Calculated properties

[HSE06 + SOC] yttrium metaphosphate (YP3O9) in Cc, positive charge carriers (holes) (remark: The holes are so heavy that they may hop rather than move in bands, which the calculation assumes): Seebeck coefficient α for a doping density of 1e+18/cm³ at 600 K = 782 μV K⁻¹, Seebeck coefficient α for a doping density of 1e+19/cm³ at 600 K = 584 μV K⁻¹, Seebeck coefficient α for a doping density of 1e+20/cm³ at 600 K = 385 μV K⁻¹, Seebeck coefficient α for a doping density of 1e+21/cm³ at 600 K = 184 μV K⁻¹
[HSE06 + SOC] BaSnSr in Pnma, electrons in the conduction band: peak thermoelectric power factor per relaxation time at room temperature for a thermopower magnitude of 100 μV/K or more = 6.1 ×10¹⁰ W/(m K² s)
[r2SCAN+rVV10 and r2SCAN] wurtzite indium phosphide (remark: signs depend on the cell's orientation): piezoelectric coefficient d15 = -2.5 pC/N, piezoelectric coefficient d31 = -0.8 pC/N, piezoelectric coefficient d33 = 1.0 pC/N
[r2SCAN] α′-aluminum hydride, 600 K: lattice thermal conductivity = 15 W/mK, lattice thermal conductivity without isotope scattering = 15 W/mK, lattice thermal conductivity κL for 100 nm grains = 11 W/mK, thermal diffusivity of the lattice = 5.1 mm²/s, CV = 2.84 MJ/(m³ K), heat-capacity-weighted anharmonic linewidth (% of frequency) = 3.6
[r2SCAN and r2SCAN+rVV10] Ba2InSbSe5 in Cmc21: refractive index for light polarized along the a axis = 2.987, refractive index nb (E ∥ b) = 2.623, refractive index for polarisation parallel to the c-axis = 2.669
[r2SCAN] CuInO8W2 in C2/c, 300 K: median phonon mean free path for heat conduction = 19 nm, median vg (heat carriers) = 2.3 km s⁻¹, κ-weighted median phonon relaxation time = 8.6 ps
[r2SCAN+rVV10] BaFMnSb in P4/nmm, 300 K: frequency ω at which the normalized cumulative κL of 100 nm grains reaches 50% = 60 cm-1, frequency ω at which the normalized cumulative κL of 100 nm grains reaches 90% = 109 cm-1
[r2SCAN + SOC] MgGeN2 in I-42d, holes: Seebeck coefficient α for a doping density of 1e+18/cm³ at room temperature = 594 μV K⁻¹, Seebeck coefficient α for a doping density of 1e+19/cm³ at room temperature = 402 μV K⁻¹, Seebeck coefficient α for a doping density of 1e+20/cm³ at room temperature = 246 μV K⁻¹, Seebeck coefficient α for a doping density of 1e+21/cm³ at room temperature = 130 μV K⁻¹